First-principles data

Ta4 Zn5 (I4/mmm, no. 139)
functional: DFT-r2SCAN
nearest-neighbour spacing d(Zn–Zn): 2.68 Å
closest Ta–Zn contact distance: 2.74 Å

LiDyZrS4 (Imma)
functional: DFT-r2SCAN
closest Li–S contact distance: 2.44 Å
closest Zr–S contact distance: 2.56 Å
closest Dy–S contact distance: 2.71 Å